First-principles data

| crystal | space group | system | method | remark | result | experiment |
|---|---|---|---|---|---|---|
| Ta2HfN3 | P-3m1 | - | MACE-MPA-0 (machine-learned potential) | - | formation energy -1.24 eV atom⁻¹ | - |
| BiSbN2Cl2 | Cmmm | pressurized to 1.5 GPa | PBE | doubtful | N(E) within ~0.2 eV of EF 0.265 states/eV per atom | - |
| dolomite-type BaB2TiO6 | R-3 | +3% uniaxial strain along [0001], other dimensions held | PBEsol | - | static dielectric constant 18.8 | unstrained BaB2TiO6 (R-3): static permittivity = 11.5 (ceramic, at microwave frequency) |
| CdZnO2 | Pmc21 | - | MACE-MPA-0 (machine-learned potential) | - | formation energy -1.35 eV atom⁻¹ | - |
| Sn2Cu3Ag3 | Pmm2 | -0.5% equibiaxial strain in (001) | revTPSS | - | calculated band gap 0.00 eV | - |
| InGaP2 | P3m1 | - | GFN1-xTB (tight binding) | - | mean atomic volume 24.1 A^3/atom | - |
| CoAs | P63/mmc | - | LDA | doubtful: it includes the strain energy of another functional's geometry | formation energy -0.33 eV atom⁻¹ | CoAs (Pnma): formation enthalpy = -40.6 kJ/mol (298.15 K) |
| Pb3ZnO4 | P4mm | -0.5% uniaxial strain parallel to [100] | PBE+D3(BJ) | - | calculated band gap 1.56 eV | - |
| Cs4GaNbBr12 | R-3m | - | SevenNet-l3i5 (machine-learned potential) | without LO-TO splitting | highest optical phonon frequency at Γ 229 cm^-1 | - |
| marcasite-type ruthenium diphosphide | - | - | GW (G0W0 from PBE) | - | calculated lowest direct bandgap 1.474 eV | - |
| cubic calcium zirconate | Pm-3m | with the lattice vectors of SrZrO3 | revPBE | - | calculated lowest direct bandgap 3.640 eV | - |
| SnSiGe | Cm | +1.6% equibiaxial strain in (100) | r2SCAN | - | mean atomic volume 26.1 A^3/atom | - |
| CoNiAl | Cm | +1% biaxial strain in the (001) plane | LDA | - | magnetic moment 0.14 μ_B/atom | - |
| In3As2Sb | I-4m2 | - | r2SCAN | - | formation energy -0.32 eV atom⁻¹ | - |
| VTaO5 | Pm | - | HSEsol | - | calculated lowest direct bandgap 2.253 eV | - |
| barium titanate (BaTiO3) | Pm-3m | with the lattice vectors of SrTiO3 | r2SCAN | - | calculated lowest direct bandgap 2.376 eV | unstrained BaTiO3 (Pm-3m): band gap = 3.41 eV (thermal gap from high-temperature equilibrium conductivity (above 600 C), conductivity minimum vs PO2) |
| orthorhombic zinc germanium nitride | Pna2_1 | - | PBE+D3+U | - | calculated lowest direct bandgap 2.230 eV | band gap = 3.3 eV (orthorhombic) |
| ScZnRbN2 | P-4m2 | - | MACE-MPA-0 (machine-learned potential) | - | Hill shear modulus 20.84 GPa; E_VRH 54.76 GPa; second-order elastic constant C11 96.42 GPa; second-order elastic constant C12 62.49 GPa; second-order elastic constant C13 12.12 GPa; second-order elastic constant C33 86.99 GPa | - |
| Cu2Ag2OS | Cmm2 | - | SevenNet-l3i5 (machine-learned potential) | doubtful: it relaxed to a cell whose proportions differ from the given one's by over 8% | mean atomic volume 18.3 A^3/atom | - |
| RhCu3 | Cmmm | - | PBE | - | calculated band gap 0.00 eV | - |
| InAgRb2F6 | Fm-3m | - | PBEsol | - | static dielectric constant 17.3 | - |
| Pb2HfRuO6 | P4/mmm | - | PBE | - | mass density 9.708 g/cc; mean nearest-neighbor separation 2.182 Å; cell length a 4.071 Å; lattice parameter c 8.153 Å; Pb-site bond length averaged over the 12 nearest neighbours 2.880 Å | - |
| Ca2BaSb2 | Cmc2_1 | with the lattice vectors of BaCa2As2 | PBEsol | - | calculated lowest direct bandgap 0.542 eV | - |
| SnGeSi2O8 | Pmmm | - | rSCAN | - | reciprocal of the direction-averaged inverse hole effective mass 1.440 m₀ | - |